Calculated properties

Compound; Symmetry; Theory; Electric field gradient V_zz at Ir [×10²¹ V/m²]; EFG asymmetry parameter η at the Ir site
tetragonal strontium titanium iridium oxide Sr₄Ti₃IrO₁₂; P4/m, no. 83; r2SCAN; -30.4; 0.00